Calculated properties

EAM (force field) gives TiCu2Ag6 in Immm a bulk modulus B_0 of 115 GPa. DFT-PBEsol gives SnSO5 in C2/c a bulk modulus B_0 of 61 GPa. DFT-PBEsol gives monoclinic Mo2Ta6Hf in No. 12 a bulk modulus B_0 of 203 GPa. PET-OMat-S (machine-learned potential) gives tetragonal Pt5Fe4 in No. 139 a bulk modulus B_0 of 193 GPa. DFT-PBEsol gives tetragonal PtCoSr2O6 in No. 87 a bulk modulus B_0 of 146 GPa. SevenNet-0 (machine-learned potential) predicts that RbBeF3 in P212121 has a bulk modulus B_0 of 19 GPa. hybrid DFT (HSE06) predicts that monoclinic LaCaBa2Te4 in No. 10 has a bulk modulus B_0 of 39 GPa. WC predicts that Al2SiSe in I-42d has a bulk modulus B_0 of 62 GPa. MACE-MPA-0 (machine-learned potential) gives trigonal PtSrTeO6 in No. 149 a bulk modulus B_0 of 94 GPa. DFT-PBEsol gives A15 niobium-germanium a bulk modulus B_0 of 188 GPa. DFT-PBEsol predicts that ScPtIn2 in Cmcm has a bulk modulus B_0 of 110 GPa. DFT (r2SCAN) predicts that tetragonal Ni4CoMnMg2N2 in No. 139 (remark: not the ground state; doubtful: two programs disagree under PBEsol) has a bulk modulus B_0 of 170 GPa.